The (010) surface of SrLaPd4As4 [C2/m] (8.6 Å film) was studied in PBEsol, where its mean distance to the nearest neighbour equals 2.601 Å, its distance between the film's outermost nuclei equals 6.920 Å and its shortest distance between two atoms equals 2.451 Å.
Within r2SCAN, the (100) face of Al4 Ga1 Sb5 [Imm2] (4.3 Å thick) is found to have a mean distance to the nearest neighbour of 2.607 Å, a distance between the film's outermost nuclei of 2.724 Å and a shortest distance between two atoms of 2.596 Å.
The (111) surface of Pd [Fm-3m] (13.7 Å film) was studied in PBE, where its mean distance to the nearest neighbour equals 2.786 Å, its distance between the film's outermost nuclei equals 11.40 Å and its shortest distance between two atoms equals 2.784 Å.
Within PBE+D3(BJ), an atomically thin sheet of Mo2 O11 Ta2 [R-3m] (1-layer) is found to have a mean distance to the nearest neighbour of 1.814 Å, a height between the outermost atoms of 9.188 Å and a lattice constant a of 5.693 Å.
A thin film exposing the (111) face of Au1 In2 (thickness ≈ 11 Å, Sn substituted for the outermost In) was studied in PBEsol, where its mean distance to the nearest neighbour equals 2.832 Å, its height between the outermost atoms equals 9.475 Å and its distance from a replaced site to the nearest atom of the rest of the film equals 2.829 Å.
Within PBEsol, the (0001) face of alpha-quartz SiO2 [P3_221] (9.1 Å thick) is found to have a mean distance to the nearest neighbour of 1.595 Å, a distance between the film's outermost nuclei of 8.163 Å and a shortest distance between two atoms of 1.525 Å.
Within PBE, the (11-20) face of Cd1 S1 Se1 Zn1 [P3m1] (8.2 Å thick) is found to have a mean distance to the nearest neighbour of 2.397 Å, a distance between the film's outermost nuclei of 6.578 Å and a shortest distance between two atoms of 2.270 Å.
The (001) surface of ZrTiO4 [P2/c] (7.7 Å film) was studied in PBE, where its mean distance to the nearest neighbour equals 1.933 Å, its distance between the film's outermost nuclei equals 6.194 Å and its shortest distance between two atoms equals 1.793 Å.
The (010) face of Ga4 In1 P5 [Cm] (3.9 Å thick) was studied in r2SCAN, where its mean distance to the nearest neighbour equals 2.303 Å, its distance between the film's outermost nuclei equals 2.567 Å and its shortest distance between two atoms equals 2.278 Å.
The (001) surface of LuNbO4 [P21] (10.7 Å film) was studied in PBE, where its mean distance to the nearest neighbour equals 2.008 Å, its distance between the film's outermost nuclei equals 9.597 Å and its shortest distance between two atoms equals 1.903 Å.
The (010) face of Al2 Ga1 P3 [Imm2] (11.6 Å thick) was studied in PBEsol, where its mean distance to the nearest neighbour equals 2.344 Å, its distance between the film's outermost nuclei equals 10.07 Å and its shortest distance between two atoms equals 2.321 Å.
The (110) surface of zircon-type LuVO4 [I41/amd] (7.4 Å film) was studied in PBEsol, where its mean distance to the nearest neighbour equals 1.791 Å, its distance between the film's outermost nuclei equals 6.861 Å and its shortest distance between two atoms equals 1.703 Å.
The (11-20) surface of GaAlSb2 [R3m] (6.6 Å film) was studied in PBE, where its mean distance to the nearest neighbour equals 2.688 Å, its distance between the film's outermost nuclei equals 4.926 Å and its shortest distance between two atoms equals 2.676 Å.
Within PBE, the (11-20) surface of CuGaSSe [P3m1] (7.9 Å film) is found to have a mean distance to the nearest neighbour of 2.346 Å, a distance between the film's outermost nuclei of 6.926 Å and a shortest distance between two atoms of 2.302 Å.
Within PBE, the (11-20) face of Au1 Co1 Si4 [R-3m] (5.9 Å thick) is found to have a mean distance to the nearest neighbour of 2.312 Å, a distance between the film's outermost nuclei of 4.130 Å and a shortest distance between two atoms of 2.241 Å.
The (001) face of NaCl-type HfC (7.0 Å thick) was studied in PBE, where its mean distance to the nearest neighbour equals 2.273 Å, its distance between the film's outermost nuclei equals 4.626 Å and its shortest distance between two atoms equals 2.234 Å.